Calculated properties

Calculations on the etch step (*Si)2(*SiH)Si(OH) + HCl(g) → (*Si)(*SiH)SiCl(OH) + *SiH (HCl breaking the Si-Si back bond) on OH,H-co-terminated Si(100)-(2×1), one OH and one H per dimer, with same-side placement of every OH in the row (surface unit cell of 1.18 nm²) with r²SCAN+rVV10 yield a ZPE correction to Ea (from the adsorbed state) of -0.08 eV, a ZPE correction to ETS (referenced to separated reactants) of -0.03 eV, a change in zero-point energy on adsorption, before reaction of 0.05 eV and a zero-point contribution to the reaction energy, referenced to the separated reactants and taken to the product of 0.06 eV.